Al on In's site next to C on O's site in bixbyite In2O3 [Ia-3] (charge +4, C1 symmetry, atom: the defect's C, with 2 O and 1 Al as neighbours) was studied in r2SCAN (remark: further local modes may be missing), where its on-site force constant (stiffest axis, with all other atoms held) equals 59.5 eV/Å², its on-site force constant (middle axis, with all other atoms held) equals 58.5 eV/Å² and its on-site force constant (softest axis, with all other atoms held) equals 8.10 eV/Å².

low-density amorphous InGaZnO₄ (5.24 g/cm³) with an O vacancy (168-atom model no. 3, EF = E_CBM, chemical potential from ½O₂) was studied in HSE06 (remark: a learned potential made the glass; not checked against measurements; corrected for the glass's own relaxation), where its lowest formation energy plus long-range migration barrier (charge +2) equals 3.68 eV.

Within HSE06-D3(BJ)//r²SCAN+rVV10 with a CCSD(T) cluster correction, the etch step (*O)Si(OH)3 + HCOOH(g) → *OH + Si(OCHO)(OH)3(g) (HCOOH breaking the last Si-O back bond; once the site has reacted with 2 H2O) on α-cristobalite SiO2(101) with 4.9 single silanols per nm² (1.63 nm² cell) (remark: not checked against measurements) is found to have an adsorption energy before reaction (negative if bound) of -0.85 eV, a reaction energy (from the separated reactants to the separated products) of 0.91 eV, a reaction energy (from the separated reactants to the adsorbed products, before desorption) of -0.30 eV and a desorption energy of the gaseous product of 1.22 eV.

The reaction W(CO)5* → W(CO)4* + CO* (further dissociation; following W(CO)6 → W(CO)5* + CO*; the grafted W is bonded to four Ru of the surface) on bare Ru(0001) (1.01 nm² cell) was studied in RPBE//r²SCAN+rVV10 (remark: not checked against measurements; the saddle may be that of another motion), where its activation barrier (from an intermediate) equals 0.10 eV, its reverse barrier equals 0.10 eV and its overall barrier (largest rise from any state to a later one) equals 0.16 eV.

Substitutional Pt (Pt_Si) in c-Si (charge +1, spin 1/2, about C3v symmetry, nucleus: Si with 4 Si at 2.35 to 2.36 Å, 5.88 Å from the atom with the most spin, mean of 3 alike) was studied in DD-PBE0 on HSE06 geometries (remark: the isotropic part lacks core polarization), where its isotropic ²⁹Si hyperfine coupling a equals -4.38 MHz and its axial ²⁹Si hyperfine coupling b (A∥ = a + 2b) equals -1.41 MHz.

AsMe3 adsorbed on bare Cu(111) (molecularly adsorbed at 1.14 per nm²) was studied in rev-vdW-DF2 (remark: the same calculation in r2SCAN+rVV10 missed its lab check), where its adsorption energy (negative if bound) equals -1.18 eV.

The reaction O-H* + Hf(OtBu)4 → O-Hf(OtBu)3* + tBuOH (Hf(OtBu)4 = tetrakis(tert-butoxo)hafnium) at a full inhibitor layer of acetylacetone (enol) (bound by Hacac + OH* → C5H7O2* + H2O; 3.3 per nm²) on amorphous HfO₂ surface with an OH density of 6.7 nm⁻² (1.19 nm² supercell) was studied in ωB97M-V//r²SCAN+rVV10 (remark: not checked against measurements; crowded by its periodic images; from a constrained structure, not a true saddle; one patch of a glass that a learned potential made), where its activation barrier (from the adsorbed state) equals 4.24 eV.

Within rev-vdW-DF2, an isolated W adatom on clean Ta-terminated θ-TaN(0001) (remark: the same calculation in r2SCAN+rVV10 missed its lab check on barriers) is found to have a hopping diffusion barrier in the easiest direction of 0.333 eV.

Within HSE06, the O–vacancy complex (O_N–V_N) in beta-Si₃N₄ (most stable geometry for each charge state) (remark: the supercell may bias an open shell's anisotropy; not checked against measurements) is found to have a lowest principal value of the elastic dipole (positive if it expands the crystal) (charge -1, Fermi level at the valence band top) of -10.9 eV, a middle principal value of the elastic dipole (positive if it expands the crystal) (charge -1, Fermi level at the valence band top) of 1.5 eV and a highest principal value of the elastic dipole (positive if it expands the crystal) (charge -1, Fermi level at the valence band top) of 11.9 eV.

Within r2SCAN, tetragonal (P42/nmc) ZrO2 with Sn on 3.12% of the cation sites and uncompensated vacancies on 1.56% of the O sites (stress-free, one quasi-random Zr31SnO63 cell) (remark: the same calculation in r2SCAN+rVV10 missed its lab check) is found to have a mean static permittivity (at fixed strain) of 54.3, a lowest principal static permittivity (at fixed strain) of 19.0, a middle principal static permittivity (at fixed strain) of 71.8 and a highest principal static permittivity (at fixed strain) of 72.2.

Within transition-state theory on r²SCAN+rVV10, the reaction O-[C2H5]* + MoCl5 → O-MoCl4* + [C2H5]Cl at a full inhibitor layer of iodoethane (bound by EtI + H* → C2H5* + HI; 4.5 per nm²), less one molecule per cell, on amorphous Al2O3 with 7.2 OH per nm² (1.11 nm² cell, gas at 10 Pa) (remark: not checked against measurements; one patch of a glass that a learned potential made; the slab has a lower form; with estimated vibrations) is found to have a log10 of the net rate per site in s⁻¹, ignoring competing reactions (250 °C) of -4.8, a log10 of the net rate per site in s⁻¹, ignoring competing reactions (400 °C) of -3.9 and a log10 of the net rate per site in s⁻¹, ignoring competing reactions (550 °C) of -3.3.

an adlayer of N(CH3)2 on Mo(111) (1.2 nm² cell) was studied in r²SCAN+rVV10//rev-vdW-DF2, where its mean formation energy per adsorbate (5.8 per nm², against CH4(g), NH3(g) and H2(g)) equals 1.14 eV.